Ca2AlRuO6 (space group C2/m); r²SCAN and HSE06; total (electronic + ionic) dielectric constant 22
Mo2Se3S (space group P3m1, #156); r²SCAN and r²SCAN+rVV10; total (electronic + ionic) dielectric constant 13
TiVO3 (space group R-3); PBEsol+U; total (electronic + ionic) dielectric constant 25
AgZn2AlTe4 (space group I-42m, #121); r²SCAN and r²SCAN+rVV10; total (electronic + ionic) dielectric constant 10
NaCa4(BO3)3 (space group Ama2, #40); DFT-r2SCAN; total (electronic + ionic) dielectric constant 15
RhSbP (space group P21/c, #14); DFT-r2SCAN; total (electronic + ionic) dielectric constant 31
SbO(AsO4) (space group P212121, #19); DFT-r2SCAN; total (electronic + ionic) dielectric constant 7
K2PtC2 (space group P-3m1, #164); DFT-r2SCAN; total (electronic + ionic) dielectric constant 11
BaAlGeH (space group P3m1, #156); DFT-r2SCAN; total (electronic + ionic) dielectric constant 18
MnGe2F6 (space group P21/c, #14); r²SCAN+U and HSE06; total (electronic + ionic) dielectric constant 6
La2ZnNiO6 (space group R-3, #148); r²SCAN+U; total (electronic + ionic) dielectric constant 26
CoGeTe3 (space group R-3, #148); r²SCAN and r²SCAN+rVV10; total (electronic + ionic) dielectric constant 18
LaBiSe3 (space group P21/m, #11); r²SCAN and r²SCAN+rVV10; total (electronic + ionic) dielectric constant 38
Sm(SO4)(OH) (space group P21/c); DFT-r2SCAN; total (electronic + ionic) dielectric constant 9
AuAsOS (space group P21); DFT-r2SCAN; total (electronic + ionic) dielectric constant 7
hexagonal Y2O2S (space group P-3m1); DFT-r2SCAN; total (electronic + ionic) dielectric constant 13 [lab value: static permittivity 18 (approximate)]